Simulation summary

| formula | case | theory | remark | result |
|---|---|---|---|---|
| amorphous InGaZnO4 | O atom (bonded to 2 In and 2 Zn; 2.78 Å from the defect) at an O vacancy holding one H (charge -1; as H on metal; the missing O was bonded to 1 In and 2 Ga; nearest metals Ga at 1.5 Å, Zn at 1.6 Å, Zn at 2.3 Å, Ga at 2.5 Å and Ga at 3.0 Å) | HSE06 on r2SCAN geometries | such values missed their lab check; a learned potential made the glass; metals trap two of the electrons, and in HSE06 such forms are almost never as stable as charge +1 | quadrupole coupling C_Q of ¹⁷O 2.36 MHz |
| amorphous In-Ga-Zn oxide (In:Ga:Zn = 2:2:1) | O atom (bonded to 2 In and 2 Zn at 2.04 to 2.15 Å), defect-free, quenched sample 5 | r2SCAN | such values missed their lab check; a learned potential made the glass | quadrupole coupling C_Q of ¹⁷O 4.06 MHz; field-gradient asymmetry η 0.26 |